Relaxed structures from a DFT study of B on Si's site next to Pt on Si's site in Si (Fd-3m)

They can include metastable forms and reference structures, such as a clean host or a free molecule. Learned potentials proposed many of the starting structures, and made any amorphous part.

A periodic cell (BPtSi214, charge -1), relaxed in HSE06:
216
Lattice="16.3327 0 0 0 0 16.3327 0 -16.3327 0" pbc="T T T"
Si 0.676 -15.656 0.676
Si 6.11 -15.659 0.674
Si 11.566 -15.651 0.688
Si 3.395 -12.94 0.676
Si 8.844 -12.933 0.683
Si 14.29 -12.927 0.688
Si 0.678 -10.208 0.681
Si 6.123 -10.212 0.677
Si 11.571 -10.205 0.683
Si 3.402 -7.49 0.668
Si 8.851 -7.484 0.677
Si 14.298 -7.471 0.674
Si 0.681 -4.76 0.672
Si 6.129 -4.763 0.668
Si 11.579 -4.756 0.676
Si 3.399 -2.042 0.672
Si 8.846 -2.04 0.681
Si 14.295 -2.037 0.676
Si 4.754 -14.298 2.046
Si 15.652 -14.296 2.046
Si 2.035 -11.586 2.048
Si 7.484 -11.572 2.044
Si 4.762 -8.852 2.037
Si 10.211 -8.845 2.044
Si 15.653 -8.843 2.045
Si 2.042 -6.129 2.03
Si 7.491 -6.123 2.037
Si 12.937 -6.115 2.046
Si 4.768 -3.403 2.029
Si 10.225 -3.396 2.048
Si 15.655 -3.399 2.039
Si 2.038 -0.684 2.039
Si 7.482 -0.681 2.045
Si 12.935 -0.68 2.046
Si 10.206 -14.292 2.052
Si 12.93 -11.567 2.052
Si 3.395 -15.663 3.413
Si 8.853 -15.659 3.417
Si 14.294 -15.656 3.412
Si 0.679 -12.956 3.428
Si 6.124 -12.939 3.404
Si 11.573 -12.934 3.415
Si 3.402 -10.22 3.399
Si 8.851 -10.212 3.404
Si 14.298 -10.214 3.418
Si 0.685 -7.482 3.406
Si 6.131 -7.492 3.397
Si 11.578 -7.485 3.404
Si 3.413 -4.775 3.384
Si 8.859 -4.763 3.399
Si 14.302 -4.756 3.413
Si 0.685 -2.046 3.407
Si 6.121 -2.047 3.406
Si 11.595 -2.04 3.428
Si 2.059 -3.42 4.746
Si 2.032 -14.334 4.806
Si 7.482 -14.298 4.773
Si 12.936 -14.297 4.78
Si 4.76 -11.583 4.767
Si 10.209 -11.57 4.772
Si 15.649 -11.594 4.788
Si 2.042 -8.859 4.759
Si 7.491 -8.852 4.765
Si 12.937 -8.843 4.773
Si 4.771 -6.132 4.756
Si 10.222 -6.121 4.767
Si 15.663 -6.114 4.775
Si 7.498 -3.403 4.759
Si 12.973 -3.393 4.806
Si 4.753 -0.691 4.775
Si 10.233 -0.677 4.788
Si 15.656 -0.685 4.774
Si 6.114 -15.663 6.132
Si 3.394 -12.945 6.133
Si 8.851 -12.94 6.133
Si 0.681 -10.216 6.129
Si 6.129 -10.22 6.125
Si 11.579 -10.212 6.133
Si 3.413 -7.505 6.114
Si 8.859 -7.49 6.125
Si 14.302 -7.475 6.133
Si 0.707 -4.752 6.136
Si 6.144 -4.775 6.114
Si 11.584 -4.756 6.133
Si 3.392 -2.068 6.136
Si 8.855 -2.042 6.128
Si 0.671 -15.716 6.196
Si 11.611 -15.665 6.167
Si 14.304 -12.972 6.167
Si 14.354 -2.032 6.196
Si 4.721 -14.334 7.495
Si 10.22 -14.296 7.495
Si 2.034 -11.582 7.494
Si 7.479 -11.586 7.492
Si 12.934 -11.581 7.495
Si 4.768 -8.859 7.485
Si 10.225 -8.84 7.492
Si 15.655 -8.849 7.489
Si 2.059 -6.142 7.469
Si 7.498 -6.13 7.485
Si 12.973 -6.082 7.496
Si 4.781 -3.42 7.468
Si 10.22 -3.395 7.494
Si 7.488 -0.684 7.489
Si 15.632 -14.361 7.561
Si 15.834 -3.318 7.571
Si 1.957 -0.864 7.571
Si 13 -0.66 7.561
Si 6.099 -12.956 8.848
Si 3.399 -10.216 8.846
Si 8.846 -10.208 8.849
Si 0.685 -7.481 8.843
Si 6.121 -7.482 8.842
Si 11.595 -7.461 8.849
Si 3.392 -4.753 8.821
Si 8.855 -4.76 8.846
Si 6.12 -2.046 8.843
Si 3.332 -15.715 8.856
Si 8.852 -15.656 8.851
Si 0.677 -12.952 8.851
Si 11.577 -12.938 8.862
Si 14.295 -10.213 8.851
Si 14.354 -4.693 8.857
Si 11.59 -2.038 8.851
Si 14.408 -15.769 9.039
Pt 0.417 -1.778 9.111
Si 1.958 -3.318 10.025
Si 1.966 -14.362 10.228
Si 7.482 -14.296 10.208
Si 12.947 -14.308 10.206
Si 4.739 -11.594 10.211
Si 10.208 -11.569 10.211
Si 15.648 -11.583 10.212
Si 2.038 -8.849 10.205
Si 7.482 -8.843 10.207
Si 12.935 -8.843 10.208
Si 4.753 -6.114 10.197
Si 10.233 -6.1 10.211
Si 15.656 -6.114 10.204
Si 7.488 -3.399 10.205
Si 13 -3.328 10.228
Si 4.753 -0.685 10.204
Si 10.222 -0.676 10.212
B 15.526 -0.555 10.333
Si 0.488 -15.77 11.451
Si 0.671 -4.693 11.506
Si 3.332 -2.032 11.506
Si 14.408 -1.85 11.451
Si 6.116 -15.656 11.566
Si 11.573 -15.639 11.582
Si 3.36 -12.972 11.556
Si 8.839 -12.927 11.57
Si 14.278 -12.934 11.582
Si 0.676 -10.213 11.565
Si 6.11 -10.214 11.562
Si 11.566 -10.2 11.57
Si 3.395 -7.475 11.558
Si 8.853 -7.471 11.562
Si 14.294 -7.477 11.566
Si 6.114 -4.756 11.558
Si 11.61 -4.722 11.556
Si 8.852 -2.037 11.565
Si 4.748 -14.297 12.924
Si 10.199 -14.288 12.933
Si 15.654 -14.309 12.912
Si 2.032 -11.581 12.926
Si 7.475 -11.567 12.93
Si 12.927 -11.561 12.933
Si 4.754 -8.843 12.923
Si 10.206 -8.837 12.93
Si 15.652 -8.843 12.925
Si 2.032 -6.082 12.887
Si 7.482 -6.115 12.923
Si 12.936 -6.109 12.924
Si 4.721 -3.393 12.887
Si 10.22 -3.394 12.926
Si 15.632 -3.328 12.86
Si 1.966 -0.661 12.86
Si 7.482 -0.68 12.925
Si 12.947 -0.682 12.913
Si 3.36 -15.665 14.249
Si 14.304 -4.722 14.249
Si 8.839 -15.651 14.294
Si 14.278 -15.639 14.287
Si 0.665 -12.938 14.283
Si 6.112 -12.934 14.287
Si 11.565 -12.926 14.295
Si 3.395 -10.212 14.281
Si 8.844 -10.205 14.289
Si 14.29 -10.2 14.294
Si 0.679 -7.461 14.265
Si 6.124 -7.485 14.282
Si 11.573 -7.473 14.287
Si 3.394 -4.756 14.276
Si 8.851 -4.756 14.281
Si 0.677 -2.038 14.27
Si 6.1 -2.04 14.265
Si 11.577 -2.026 14.283
Si 2.032 -14.296 15.64
Si 2.035 -8.84 15.636
Si 7.484 -8.845 15.65
Si 4.76 -6.121 15.638
Si 15.649 -6.1 15.627
Si 2.034 -3.395 15.64
Si 7.479 -3.396 15.636
Si 12.934 -3.394 15.64
Si 4.739 -0.677 15.627
Si 15.648 -0.676 15.638
Si 7.475 -14.292 15.654
Si 12.927 -14.288 15.661
Si 4.755 -11.571 15.651
Si 10.205 -11.566 15.655
Si 15.649 -11.569 15.652
Si 12.93 -8.836 15.654
Si 10.209 -6.116 15.651
Si 10.208 -0.678 15.652

A periodic cell (BPtSi214, net moment 1 μB), relaxed in HSE06:
216
Lattice="16.3327 0 0 0 0 16.3327 0 -16.3327 0" pbc="T T T"
Si 0.532 -15.776 0.558
Si 0.663 -4.715 0.641
Si 3.352 -2.025 0.641
Si 14.413 -1.894 0.558
Si 6.12 -15.653 0.681
Si 11.574 -15.648 0.685
Si 3.369 -12.963 0.674
Si 8.843 -12.93 0.681
Si 14.286 -12.937 0.685
Si 0.677 -10.212 0.679
Si 6.113 -10.215 0.676
Si 11.568 -10.205 0.681
Si 3.395 -7.479 0.674
Si 8.852 -7.475 0.676
Si 14.291 -7.482 0.681
Si 6.117 -4.758 0.674
Si 11.601 -4.732 0.674
Si 8.85 -2.039 0.679
Si 4.752 -14.295 2.038
Si 10.205 -14.291 2.043
Si 15.651 -14.319 2.015
Si 2.035 -11.578 2.038
Si 7.48 -11.569 2.041
Si 12.929 -11.567 2.043
Si 4.757 -8.845 2.037
Si 10.207 -8.842 2.041
Si 15.652 -8.845 2.038
Si 2.038 -6.095 2.012
Si 7.483 -6.12 2.037
Si 12.933 -6.114 2.038
Si 4.733 -3.4 2.012
Si 10.216 -3.398 2.038
Si 15.637 -3.342 1.992
Si 1.98 -0.667 1.992
Si 7.483 -0.681 2.038
Si 12.957 -0.68 2.015
Si 3.369 -15.66 3.371
Si 8.843 -15.653 3.404
Si 14.286 -15.648 3.397
Si 0.673 -12.948 3.386
Si 6.116 -12.933 3.4
Si 11.567 -12.929 3.404
Si 3.397 -10.211 3.397
Si 8.845 -10.207 3.401
Si 14.291 -10.205 3.404
Si 0.677 -7.467 3.384
Si 6.124 -7.486 3.397
Si 11.571 -7.479 3.4
Si 3.396 -4.758 3.395
Si 8.849 -4.759 3.397
Si 14.298 -4.732 3.371
Si 0.679 -2.041 3.391
Si 6.105 -2.039 3.384
Si 11.585 -2.035 3.386
Si 15.649 -6.105 4.744
Si 4.743 -0.679 4.744
Si 2.035 -14.295 4.756
Si 7.48 -14.293 4.765
Si 12.929 -14.291 4.767
Si 4.758 -11.57 4.763
Si 10.206 -11.568 4.765
Si 15.65 -11.577 4.757
Si 2.037 -8.842 4.752
Si 7.484 -8.847 4.762
Si 12.93 -8.842 4.765
Si 4.761 -6.124 4.756
Si 10.208 -6.12 4.763
Si 2.036 -3.399 4.758
Si 7.479 -3.399 4.752
Si 12.933 -3.398 4.756
Si 10.215 -0.679 4.757
Si 15.65 -0.68 4.756
Si 0.677 -15.655 6.122
Si 6.113 -15.658 6.119
Si 11.568 -15.653 6.128
Si 3.397 -12.937 6.123
Si 8.845 -12.933 6.127
Si 14.291 -12.93 6.128
Si 0.678 -10.211 6.123
Si 6.123 -10.211 6.123
Si 11.571 -10.207 6.127
Si 3.401 -7.488 6.118
Si 8.849 -7.486 6.123
Si 14.296 -7.475 6.119
Si 0.68 -4.762 6.12
Si 6.126 -4.763 6.118
Si 11.575 -4.759 6.123
Si 3.399 -2.042 6.12
Si 8.849 -2.04 6.123
Si 14.293 -2.039 6.122
Si 4.757 -14.296 7.489
Si 10.207 -14.293 7.492
Si 15.652 -14.295 7.489
Si 2.037 -11.582 7.492
Si 7.484 -11.571 7.487
Si 12.93 -11.569 7.492
Si 4.762 -8.85 7.483
Si 10.209 -8.847 7.487
Si 15.652 -8.844 7.49
Si 2.04 -6.127 7.48
Si 7.488 -6.124 7.483
Si 12.934 -6.12 7.489
Si 4.765 -3.402 7.48
Si 10.219 -3.399 7.492
Si 15.653 -3.401 7.484
Si 2.038 -0.683 7.484
Si 7.482 -0.681 7.49
Si 12.933 -0.681 7.489
Si 6.124 -12.937 8.848
Si 3.401 -10.216 8.845
Si 8.849 -10.211 8.848
Si 6.128 -7.49 8.844
Si 11.574 -7.486 8.848
Si 3.409 -4.771 8.837
Si 8.854 -4.763 8.845
Si 0.681 -2.043 8.848
Si 3.395 -15.66 8.854
Si 8.852 -15.658 8.858
Si 14.291 -15.653 8.852
Si 0.677 -12.95 8.867
Si 11.571 -12.933 8.855
Si 14.296 -10.215 8.858
Si 0.684 -7.479 8.855
Si 14.298 -4.758 8.854
Si 6.117 -2.046 8.855
Si 11.588 -2.039 8.867
Si 2.038 -14.322 10.239
Si 7.483 -14.296 10.214
Si 12.933 -14.295 10.22
Si 4.761 -11.578 10.21
Si 10.208 -11.57 10.214
Si 15.649 -11.589 10.229
Si 2.04 -8.854 10.207
Si 7.488 -8.85 10.21
Si 12.934 -8.845 10.214
Si 4.767 -6.13 10.204
Si 10.216 -6.124 10.21
Si 15.655 -6.11 10.224
Si 2.049 -3.411 10.197
Si 7.492 -3.402 10.207
Si 12.959 -3.4 10.239
Si 4.748 -0.684 10.224
Si 10.227 -0.679 10.229
Si 15.653 -0.683 10.212
Si 0.663 -15.693 11.619
Si 6.117 -15.66 11.576
Si 11.601 -15.66 11.602
Si 14.298 -12.963 11.602
Si 3.396 -12.939 11.575
Si 8.849 -12.937 11.575
Si 0.68 -10.214 11.572
Si 6.126 -10.216 11.57
Si 11.575 -10.211 11.575
Si 3.409 -7.497 11.563
Si 8.853 -7.488 11.57
Si 14.298 -7.479 11.576
Si 6.135 -4.771 11.563
Si 11.577 -4.758 11.575
Si 0.703 -4.744 11.589
Si 3.382 -2.065 11.589
Si 8.852 -2.042 11.572
Si 14.331 -2.025 11.619
Si 4.732 -14.322 12.934
Si 10.216 -14.296 12.936
Si 2.036 -11.576 12.935
Si 7.479 -11.582 12.935
Si 12.933 -11.578 12.936
Si 4.765 -8.854 12.931
Si 10.219 -8.842 12.935
Si 15.653 -8.85 12.933
Si 2.049 -6.137 12.923
Si 7.492 -6.127 12.931
Si 12.959 -6.095 12.934
Si 4.775 -3.411 12.923
Si 10.214 -3.399 12.935
Si 7.488 -0.683 12.933
Si 15.637 -14.342 12.991
Si 15.77 -3.328 13.006
Si 1.965 -0.8 13.006
Si 12.98 -0.667 12.991
Si 3.352 -15.693 14.309
Si 8.85 -15.655 14.295
Si 0.679 -12.943 14.293
Si 6.105 -12.95 14.294
Si 11.585 -12.948 14.298
Si 3.399 -10.214 14.292
Si 8.849 -10.211 14.293
Si 14.293 -10.212 14.295
Si 0.681 -7.486 14.291
Si 6.117 -7.479 14.288
Si 11.588 -7.467 14.294
Si 8.852 -4.762 14.292
Si 3.382 -4.744 14.269
Si 14.331 -4.715 14.309
Si 6.123 -2.043 14.29
Si 11.58 -2.041 14.293
Si 14.413 -15.776 14.44
Pt 0.438 -1.8 14.534
Si 1.966 -3.328 15.534
Si 4.748 -6.11 15.649
Si 1.98 -14.342 15.667
Si 7.483 -14.295 15.653
Si 12.957 -14.319 15.654
Si 4.743 -11.59 15.655
Si 10.215 -11.577 15.654
Si 15.65 -11.578 15.654
Si 2.038 -8.85 15.651
Si 7.482 -8.844 15.653
Si 12.933 -8.845 15.653
Si 10.227 -6.105 15.655
Si 15.653 -6.122 15.651
Si 7.488 -3.401 15.651
Si 12.98 -3.342 15.667
Si 4.76 -0.683 15.651
Si 10.216 -0.68 15.654
B 15.526 -0.555 15.778

A periodic cell (BPtSi214, charge +1), relaxed in HSE06:
216
Lattice="16.3327 0 0 0 0 16.3327 0 -16.3327 0" pbc="T T T"
Si 0.678 -15.652 0.678
Si 6.117 -15.655 0.674
Si 11.571 -15.654 0.679
Si 3.399 -12.932 0.679
Si 8.847 -12.932 0.68
Si 14.293 -12.932 0.679
Si 0.679 -10.213 0.676
Si 6.124 -10.208 0.68
Si 11.571 -10.208 0.68
Si 3.401 -7.486 0.679
Si 8.847 -7.485 0.68
Si 14.294 -7.478 0.674
Si 0.679 -4.762 0.678
Si 6.125 -4.762 0.679
Si 11.571 -4.76 0.679
Si 3.401 -2.04 0.678
Si 8.851 -2.04 0.676
Si 14.291 -2.039 0.678
Si 4.761 -14.293 2.042
Si 10.209 -14.292 2.043
Si 15.652 -14.293 2.043
Si 2.039 -11.576 2.047
Si 7.486 -11.569 2.042
Si 12.931 -11.57 2.043
Si 4.762 -8.847 2.041
Si 10.208 -8.847 2.042
Si 15.65 -8.843 2.045
Si 2.038 -6.123 2.04
Si 7.486 -6.123 2.041
Si 12.932 -6.122 2.042
Si 4.762 -3.4 2.04
Si 10.215 -3.4 2.047
Si 15.652 -3.4 2.039
Si 2.039 -0.68 2.039
Si 7.482 -0.679 2.045
Si 12.932 -0.681 2.043
Si 3.396 -15.656 3.406
Si 8.853 -15.655 3.41
Si 14.287 -15.648 3.403
Si 0.675 -12.942 3.416
Si 6.125 -12.932 3.403
Si 11.57 -12.932 3.407
Si 3.401 -10.209 3.403
Si 8.847 -10.208 3.403
Si 14.294 -10.214 3.41
Si 0.683 -7.474 3.414
Si 6.125 -7.486 3.402
Si 11.571 -7.486 3.403
Si 3.405 -4.766 3.399
Si 8.848 -4.762 3.403
Si 14.295 -4.757 3.406
Si 0.678 -2.039 3.4
Si 6.113 -2.044 3.414
Si 11.581 -2.037 3.416
Si 2.044 -14.307 4.783
Si 7.485 -14.293 4.766
Si 12.931 -14.292 4.772
Si 4.763 -11.571 4.764
Si 10.208 -11.569 4.766
Si 15.65 -11.584 4.781
Si 2.039 -8.848 4.765
Si 7.486 -8.847 4.765
Si 12.932 -8.846 4.766
Si 4.763 -6.124 4.764
Si 10.21 -6.124 4.764
Si 15.646 -6.105 4.783
Si 2.039 -3.4 4.758
Si 7.487 -3.4 4.765
Si 12.946 -3.405 4.783
Si 4.744 -0.674 4.783
Si 10.223 -0.678 4.781
Si 15.651 -0.679 4.761
Si 6.121 -15.656 6.131
Si 3.398 -12.932 6.129
Si 8.848 -12.932 6.128
Si 0.679 -10.21 6.127
Si 6.125 -10.209 6.127
Si 11.571 -10.209 6.128
Si 3.405 -7.489 6.122
Si 8.848 -7.486 6.127
Si 14.295 -7.482 6.131
Si 6.128 -4.766 6.122
Si 11.571 -4.759 6.129
Si 8.849 -2.04 6.127
Si 0.654 -15.669 6.154
Si 11.593 -15.653 6.15
Si 14.292 -12.954 6.15
Si 0.7 -4.735 6.153
Si 3.374 -2.061 6.153
Si 14.308 -2.015 6.153
Si 4.745 -14.307 7.483
Si 10.212 -14.293 7.489
Si 15.641 -14.323 7.537
Si 2.039 -11.569 7.488
Si 7.48 -11.576 7.488
Si 12.932 -11.573 7.489
Si 4.762 -8.848 7.489
Si 10.215 -8.842 7.489
Si 15.652 -8.849 7.488
Si 2.039 -6.13 7.488
Si 7.487 -6.123 7.489
Si 12.946 -6.106 7.483
Si 4.769 -3.4 7.488
Si 10.208 -3.4 7.488
Si 7.488 -0.68 7.488
Si 12.963 -0.669 7.537
Si 15.702 -3.337 7.551
Si 1.976 -0.73 7.551
Si 8.849 -15.652 8.849
Si 11.595 -12.956 8.845
Si 0.681 -12.933 8.846
Si 3.401 -10.21 8.848
Si 8.851 -10.213 8.849
Si 14.291 -10.21 8.849
Si 0.678 -7.489 8.849
Si 6.113 -7.474 8.845
Si 8.849 -4.762 8.848
Si 3.374 -4.735 8.828
Si 6.128 -2.039 8.849
Si 11.572 -2.042 8.846
Si 3.374 -15.669 8.873
Si 6.111 -12.942 8.852
Si 11.581 -7.472 8.852
Si 14.308 -4.735 8.873
Si 14.428 -15.789 8.959
Pt 0.47 -1.832 9.057
Si 1.991 -14.324 10.219
Si 7.485 -14.293 10.208
Si 12.968 -14.329 10.21
Si 4.746 -11.584 10.21
Si 10.222 -11.583 10.209
Si 15.653 -11.571 10.207
Si 2.039 -8.849 10.208
Si 7.482 -8.843 10.209
Si 12.932 -8.846 10.208
Si 4.744 -6.105 10.214
Si 10.223 -6.107 10.21
Si 15.651 -6.127 10.209
Si 7.488 -3.4 10.208
Si 12.963 -3.352 10.219
Si 1.976 -3.337 10.158
Si 4.767 -0.679 10.209
Si 10.21 -0.681 10.207
B 15.545 -0.573 10.315
Si 0.568 -15.789 11.432
Si 14.428 -1.929 11.432
Si 11.579 -15.657 11.564
Si 6.124 -15.648 11.573
Si 3.377 -12.954 11.568
Si 8.848 -12.932 11.567
Si 14.296 -12.94 11.564
Si 0.678 -10.21 11.569
Si 6.117 -10.214 11.566
Si 11.571 -10.209 11.567
Si 3.396 -7.482 11.565
Si 8.853 -7.478 11.566
Si 14.287 -7.485 11.573
Si 6.121 -4.757 11.565
Si 0.654 -4.735 11.552
Si 11.593 -4.738 11.567
Si 3.374 -2.015 11.552
Si 8.849 -2.039 11.569
Si 4.755 -14.292 12.929
Si 10.211 -14.293 12.928
Si 15.65 -14.329 12.892
Si 2.038 -11.573 12.928
Si 7.484 -11.57 12.929
Si 12.932 -11.572 12.928
Si 4.761 -8.846 12.928
Si 10.209 -8.845 12.929
Si 15.652 -8.846 12.928
Si 2.044 -6.106 12.914
Si 7.485 -6.122 12.928
Si 12.931 -6.116 12.929
Si 4.745 -3.405 12.914
Si 10.212 -3.399 12.927
Si 15.641 -3.352 12.897
Si 1.991 -0.669 12.897
Si 7.485 -0.681 12.928
Si 12.968 -0.678 12.892
Si 3.377 -15.653 14.267
Si 8.848 -15.654 14.289
Si 14.296 -15.657 14.281
Si 0.682 -12.956 14.265
Si 6.121 -12.932 14.289
Si 11.571 -12.932 14.289
Si 3.399 -10.209 14.289
Si 8.847 -10.208 14.289
Si 14.293 -10.209 14.289
Si 0.675 -7.472 14.279
Si 6.125 -7.486 14.289
Si 11.57 -7.482 14.289
Si 3.398 -4.759 14.289
Si 8.848 -4.76 14.289
Si 14.292 -4.738 14.267
Si 0.681 -2.042 14.288
Si 6.111 -2.037 14.279
Si 11.595 -2.043 14.265
Si 2.039 -14.293 15.648
Si 12.932 -14.293 15.649
Si 15.651 -11.583 15.638
Si 2.039 -8.841 15.645
Si 4.763 -6.124 15.649
Si 15.65 -6.107 15.637
Si 7.48 -3.4 15.645
Si 12.933 -3.399 15.648
Si 4.746 -0.678 15.637
Si 10.222 -0.68 15.638
Si 15.653 -0.681 15.649
Si 7.484 -14.292 15.651
Si 4.761 -11.569 15.652
Si 10.208 -11.569 15.652
Si 7.486 -8.847 15.652
Si 12.931 -8.845 15.651
Si 10.208 -6.122 15.652
Si 2.039 -3.4 15.652

A periodic cell (BPtSi214, charge +1), relaxed in HSE06:
216
Lattice="16.3327 0 0 0 0 16.3327 0 -16.3327 0" pbc="T T T"
Si 0.569 -15.79 0.542
Si 14.429 -1.929 0.542
Si 11.579 -15.657 0.675
Si 6.125 -15.648 0.683
Si 3.377 -12.954 0.678
Si 8.849 -12.932 0.678
Si 14.296 -12.94 0.675
Si 0.679 -10.21 0.68
Si 6.117 -10.214 0.676
Si 11.571 -10.21 0.678
Si 3.397 -7.482 0.676
Si 8.853 -7.478 0.677
Si 14.288 -7.486 0.684
Si 6.121 -4.758 0.676
Si 0.655 -4.735 0.663
Si 11.593 -4.738 0.678
Si 3.374 -2.015 0.663
Si 8.849 -2.04 0.68
Si 4.756 -14.293 2.039
Si 10.211 -14.293 2.039
Si 15.65 -14.329 2.003
Si 2.039 -11.573 2.038
Si 7.485 -11.57 2.04
Si 12.932 -11.572 2.039
Si 4.762 -8.846 2.039
Si 10.209 -8.845 2.04
Si 15.653 -8.846 2.039
Si 2.045 -6.106 2.025
Si 7.485 -6.122 2.039
Si 12.932 -6.117 2.039
Si 4.745 -3.405 2.025
Si 10.213 -3.4 2.038
Si 15.642 -3.352 2.008
Si 1.991 -0.67 2.008
Si 7.485 -0.681 2.039
Si 12.968 -0.679 2.003
Si 3.377 -15.654 3.378
Si 8.849 -15.654 3.4
Si 14.296 -15.657 3.392
Si 0.682 -12.956 3.376
Si 6.121 -12.932 3.4
Si 11.571 -12.932 3.4
Si 3.399 -10.209 3.399
Si 8.847 -10.208 3.4
Si 14.293 -10.21 3.4
Si 0.676 -7.472 3.39
Si 6.125 -7.486 3.399
Si 11.571 -7.482 3.4
Si 3.399 -4.759 3.4
Si 8.848 -4.76 3.399
Si 14.293 -4.738 3.378
Si 0.682 -2.042 3.398
Si 6.112 -2.037 3.39
Si 11.595 -2.043 3.376
Si 15.652 -11.584 4.748
Si 15.65 -6.108 4.748
Si 4.747 -0.678 4.748
Si 10.223 -0.68 4.748
Si 2.039 -14.294 4.759
Si 7.485 -14.292 4.762
Si 12.932 -14.293 4.76
Si 4.762 -11.569 4.763
Si 10.209 -11.569 4.763
Si 2.039 -8.842 4.756
Si 7.486 -8.847 4.762
Si 12.931 -8.846 4.762
Si 4.763 -6.124 4.76
Si 10.208 -6.123 4.763
Si 2.04 -3.4 4.763
Si 7.481 -3.4 4.756
Si 12.933 -3.4 4.759
Si 15.654 -0.682 4.76
Si 0.679 -15.652 6.122
Si 6.117 -15.655 6.118
Si 11.571 -15.654 6.122
Si 3.399 -12.933 6.123
Si 8.847 -12.932 6.124
Si 14.293 -12.932 6.122
Si 0.679 -10.213 6.119
Si 6.125 -10.209 6.123
Si 11.571 -10.208 6.124
Si 3.401 -7.486 6.122
Si 8.848 -7.485 6.123
Si 14.295 -7.478 6.118
Si 0.679 -4.762 6.121
Si 6.125 -4.762 6.122
Si 11.572 -4.76 6.123
Si 3.401 -2.04 6.121
Si 8.852 -2.04 6.119
Si 14.291 -2.04 6.122
Si 4.762 -14.293 7.486
Si 10.209 -14.292 7.487
Si 15.653 -14.293 7.486
Si 2.039 -11.576 7.49
Si 7.486 -11.57 7.485
Si 12.931 -11.57 7.486
Si 4.763 -8.847 7.484
Si 10.209 -8.847 7.485
Si 15.651 -8.843 7.489
Si 2.039 -6.123 7.484
Si 7.487 -6.123 7.484
Si 12.932 -6.122 7.486
Si 4.762 -3.4 7.484
Si 10.215 -3.4 7.49
Si 15.652 -3.401 7.482
Si 2.04 -0.68 7.482
Si 7.483 -0.679 7.489
Si 12.932 -0.681 7.486
Si 3.397 -15.656 8.85
Si 14.288 -15.648 8.846
Si 6.125 -12.933 8.846
Si 3.401 -10.21 8.846
Si 8.848 -10.209 8.847
Si 6.126 -7.487 8.845
Si 11.572 -7.486 8.846
Si 3.405 -4.766 8.843
Si 8.849 -4.762 8.846
Si 14.295 -4.758 8.85
Si 0.678 -2.039 8.843
Si 8.853 -15.655 8.854
Si 0.676 -12.942 8.86
Si 11.571 -12.932 8.85
Si 14.295 -10.214 8.854
Si 0.683 -7.474 8.858
Si 6.114 -2.044 8.857
Si 11.581 -2.037 8.86
Si 2.045 -14.307 10.226
Si 7.485 -14.293 10.21
Si 12.932 -14.293 10.215
Si 4.763 -11.572 10.208
Si 10.208 -11.569 10.209
Si 15.65 -11.584 10.224
Si 2.039 -8.848 10.209
Si 7.487 -8.848 10.208
Si 12.932 -8.846 10.21
Si 4.764 -6.125 10.207
Si 10.211 -6.124 10.208
Si 15.646 -6.105 10.227
Si 2.039 -3.4 10.201
Si 7.487 -3.4 10.209
Si 12.946 -3.406 10.226
Si 4.744 -0.675 10.227
Si 10.224 -0.678 10.224
Si 15.651 -0.679 10.204
Si 0.655 -15.669 11.597
Si 6.121 -15.656 11.574
Si 11.593 -15.654 11.594
Si 14.293 -12.954 11.594
Si 3.399 -12.932 11.573
Si 8.848 -12.933 11.572
Si 0.679 -10.211 11.57
Si 6.125 -10.21 11.57
Si 11.572 -10.209 11.572
Si 3.405 -7.489 11.566
Si 8.849 -7.486 11.57
Si 14.295 -7.482 11.574
Si 6.128 -4.766 11.566
Si 11.571 -4.759 11.573
Si 0.7 -4.736 11.596
Si 3.375 -2.061 11.596
Si 8.85 -2.04 11.57
Si 14.308 -2.016 11.597
Si 4.745 -14.307 12.926
Si 10.213 -14.294 12.932
Si 2.04 -11.569 12.931
Si 7.481 -11.576 12.932
Si 12.933 -11.573 12.932
Si 4.763 -8.848 12.932
Si 10.215 -8.842 12.932
Si 15.652 -8.849 12.931
Si 2.039 -6.131 12.932
Si 7.487 -6.123 12.932
Si 12.946 -6.106 12.926
Si 4.77 -3.4 12.932
Si 10.208 -3.4 12.931
Si 7.489 -0.68 12.931
Si 15.642 -14.324 12.98
Si 15.702 -3.337 12.995
Si 1.977 -0.73 12.995
Si 12.963 -0.67 12.98
Si 3.374 -15.669 14.317
Si 8.849 -15.652 14.292
Si 11.595 -12.956 14.289
Si 0.682 -12.933 14.29
Si 6.112 -12.942 14.295
Si 3.401 -10.211 14.292
Si 8.852 -10.213 14.292
Si 14.291 -10.21 14.292
Si 0.678 -7.489 14.293
Si 6.114 -7.474 14.288
Si 11.581 -7.472 14.295
Si 8.85 -4.762 14.292
Si 3.375 -4.736 14.271
Si 14.308 -4.735 14.316
Si 6.128 -2.039 14.293
Si 11.573 -2.042 14.29
Si 14.429 -15.79 14.403
Pt 0.471 -1.831 14.5
Si 1.977 -3.337 15.602
Si 1.991 -14.324 15.662
Si 7.485 -14.293 15.651
Si 12.968 -14.329 15.653
Si 4.747 -11.584 15.654
Si 10.223 -11.584 15.652
Si 15.654 -11.572 15.65
Si 2.04 -8.849 15.652
Si 7.483 -8.843 15.653
Si 12.932 -8.846 15.651
Si 4.744 -6.105 15.657
Si 10.224 -6.108 15.654
Si 15.651 -6.128 15.653
Si 7.489 -3.401 15.652
Si 12.963 -3.352 15.662
Si 4.767 -0.679 15.653
Si 10.211 -0.682 15.65
B 15.546 -0.574 15.758
